hexagonal InFe<sub>3</sub> in P6<sub>3</sub>/mmc, #194; WC; density of states within about 0.2 eV of the Fermi level: 0.639 states/eV per atom; spin polarisation near the Fermi level: -45.27 %; largest spin moment on one atom: 2.271 μB
CoSn2, (100) film, about 13 Å thick, with Sc for the outermost Sn; LDA; density of states within about 0.2 eV of the Fermi level: 0.582 states/eV per atom
NaZr2AsTe2 in R-3m, (11-20) surface, 7.9 Å film; r2SCAN+SOC; density of states within about 0.2 eV of the Fermi level: 0.427 states/eV per atom
L12 Al<sub>3</sub>Ti(111) surface, 11.4 Å thick layer; PBEsol; density of states within about 0.2 eV of the Fermi level: 0.386 states/eV per atom
ZrPdAg in P63/mmc; SOGGA; density of states within about 0.2 eV of the Fermi level: 0.704 states/eV per atom
tetragonal Cu<sub>2</sub>MoTi<sub>3</sub>(101) surface in P4/mmm, #123, 11.8 Å thick layer; r2SCAN; density of states within about 0.2 eV of the Fermi level: 1.178 states/eV per atom
YScIrNi in F-43m, (110) surface, 11.6 Å film; r2SCAN; density of states within about 0.2 eV of the Fermi level: 0.551 states/eV per atom
trigonal Ga<sub>2</sub>Fe<sub>2</sub>S<sub>5</sub> in P-3m1, #164; LDA (remark: not the ground state); density of states within about 0.2 eV of the Fermi level: 0.904 states/eV per atom; spin polarisation near the Fermi level: -63.98 %; largest spin moment on one atom: 3.017 μB
SnPtSc, thin (10-10)-oriented layer, roughly 8 Å in thickness, outermost Pt sites occupied by Pd; vdW-DF-cx; density of states within about 0.2 eV of the Fermi level: 0.869 states/eV per atom
monoclinic Sc<sub>4</sub>AsTe<sub>4</sub>(010) surface in C2/m, #12, 8.0 Å thick layer; HSE06; density of states within about 0.2 eV of the Fermi level: 0.379 states/eV per atom
hexagonal Bi(10-10) surface in P6<sub>3</sub>/mmc, #194, 9.3 Å thick layer; GAM (remark: doubtful); density of states within about 0.2 eV of the Fermi level: 0.301 states/eV per atom
tetragonal AuPd<sub>2</sub>Hf(110) surface in P4/mmm, #123, 4.8 Å thick layer; r2SCAN (remark: doubtful); density of states within about 0.2 eV of the Fermi level: 0.437 states/eV per atom
rhombohedral ordered Hf<sub>0.5</sub>Zr<sub>0.5</sub>As<sub>0.5</sub>P<sub>0.5</sub>(11-20) surface in R3m, #160, 3.7 Å thick layer; N12; density of states within about 0.2 eV of the Fermi level: 0.677 states/eV per atom
HoCo2Si2 in No. 139; HSE06; density of states within about 0.2 eV of the Fermi level: 0.230 states/eV per atom; spin polarisation near the Fermi level: 2.33 %; largest spin moment on one atom: 4.038 μB
monoclinic InZnMg<sub>3</sub>(100) surface in C2/m, #12, 10.0 Å thick layer; HSE06; density of states within about 0.2 eV of the Fermi level: 0.308 states/eV per atom
monoclinic ReMoS<sub>3</sub>Te in Pm, #6; rVV10; density of states within about 0.2 eV of the Fermi level: 0.643 states/eV per atom; shear modulus (Hill average): 23.14 GPa; Young's modulus (Hill average): 59.59 GPa; Poisson's ratio (Hill average): 0.287
Au<sub>2</sub>PdMg<sub>4</sub>, thin (0001)-oriented layer, around 15 Å in thickness, indices relative to the ordered structure's axes, outermost Mg exchanged for Ag; rMS-RPBEl; density of states within about 0.2 eV of the Fermi level: 0.361 states/eV per atom
BaZnAlSi2 in I-4m2, (100) surface, 6.7 Å film; r2SCAN+SOC; density of states within about 0.2 eV of the Fermi level: 0.469 states/eV per atom
tetragonal Rh<sub>2</sub>CaGeP(100) surface in I4mm, #107, 4.0 Å thick layer; rVV10; density of states within about 0.2 eV of the Fermi level: 0.550 states/eV per atom
tetragonal RuTa<sub>2</sub> in I4/mmm, #139; HISS+SOC; density of states within about 0.2 eV of the Fermi level: 0.448 states/eV per atom; mean Fermi velocity: 5.517 10⁵ m/s
ZnRhSr, thin (100)-oriented layer, approximately 9 Å thick, indexed in the unit cell of the ordered structure; HSE12s (remark: doubtful); density of states within about 0.2 eV of the Fermi level: 0.280 states/eV per atom
monoclinic NiCoRu(100) surface in C2/m, #12, 20.9 Å thick layer; LDA; density of states within about 0.2 eV of the Fermi level: 1.565 states/eV per atom; spin polarisation near the Fermi level: -7.97 %; largest spin moment on one atom: 1.380 μB
tetragonal PtCaSiGe<sub>2</sub> in I4mm, #107; WC; density of states within about 0.2 eV of the Fermi level: 0.326 states/eV per atom
AuSn in P4/mmm, (110) surface, 14.6 Å film; PBEsol; density of states within about 0.2 eV of the Fermi level: 0.418 states/eV per atom